At the r2SCAN meta-GGA level, Hf2ZrTiN4 (space group C2/m) (-1% uniaxial strain along [100]) shows a longest distance from Zr to its first shell of neighbours of 2.270 Å and a mean transverse strain of 0.276 %.
At the r2SCAN+D3(BJ) level, Zr<sub>2</sub>HfS<sub>3</sub>Se<sub>3</sub> (space group #8) ((001) in-plane biaxial strain of -0.8%) shows a longest distance from Zr to its first shell of neighbours of 2.685 Å and a strain normal to the (001) plane of 0.362 %.
At the r2SCAN meta-GGA level, BaAl2ZrO6 (space group P21/c) (+1.2% biaxial strain in the (001) plane) shows a longest distance from Zr to its first shell of neighbours of 2.306 Å and a strain normal to the (001) plane of -1.200 %.
According to r2SCAN meta-GGA, CoZrGe (space group #62) has a longest distance from Zr to its first shell of neighbours of 3.490 Å.
According to HSE06+D3, TiZrHfSe<sub>6</sub> (space group #8) (uniaxial [100] strain of +1%) has a longest distance from Zr to its first shell of neighbours of 2.703 Å and a mean transverse strain of -0.170 %.
According to r2SCAN+rVV10, Pt<sub>2</sub>SnZrSe<sub>8</sub> (space group #1) ((001) in-plane biaxial strain of -2%) has a longest distance from Zr to its first shell of neighbours of 2.818 Å and a strain normal to the (001) plane of 1.000 %.
At the r2SCAN meta-GGA level, Pd<sub>2</sub>ZrMg (space group #65) ((100) in-plane biaxial strain of +1.5%) shows a longest distance from Zr to its first shell of neighbours of 3.441 Å and a strain normal to the (100) plane of -1.685 %.
At the r2SCAN meta-GGA level, CuCo<sub>3</sub>Zr<sub>8</sub> (space group #21) ((010) in-plane biaxial strain of -0.5%) shows a longest distance from Zr to its first shell of neighbours of 3.484 Å and a strain normal to the (010) plane of 0.695 %.
According to HSE06+D3, zirconium trisulfide (space group #63) (uniaxial [001] strain of +1%) has a longest distance from Zr to its first shell of neighbours of 2.711 Å and a mean transverse strain of -0.242 %.
At the r2SCAN meta-GGA level, CrAlZr<sub>6</sub>O<sub>2</sub> (space group #38) (pressure: 4 GPa) shows a longest distance from Zr to its first shell of neighbours of 2.345 Å and a change in volume of -2.571 %.
At the r2SCAN+D3(BJ) level, SnZrHf<sub>2</sub>S<sub>8</sub> (space group #1) (pressure: 1.5 GPa) shows a longest distance from Zr to its first shell of neighbours of 2.615 Å and a change in volume of -4.161 %.
According to r2SCAN meta-GGA, Ca2ZrSnS6 (space group P21/c) (+0.8% biaxial strain in the (001) plane) has a longest distance from Zr to its first shell of neighbours of 2.582 Å and a strain normal to the (001) plane of -0.580 %.
At the r2SCAN meta-GGA level, HfMoZr4N6 (space group Pm) (+1.2% uniaxial strain along [001]) shows a longest distance from Zr to its first shell of neighbours of 2.367 Å and a mean transverse strain of -0.375 %.
According to r2SCAN meta-GGA, Zr<sub>7</sub>Hf (space group #71) ((100) in-plane biaxial strain of +2.4%) has a longest distance from Zr to its first shell of neighbours of 3.412 Å and a strain normal to the (100) plane of -1.065 %.
According to r2SCAN+D3(BJ), zirconium triselenide (space group #11) ((001) in-plane biaxial strain of +3%) has a longest distance from Zr to its first shell of neighbours of 2.952 Å and a strain normal to the (001) plane of -1.678 %.
At the r2SCAN meta-GGA level, Zr3Ga4 (space group Immm) shows a longest distance from Zr to its first shell of neighbours of 3.240 Å.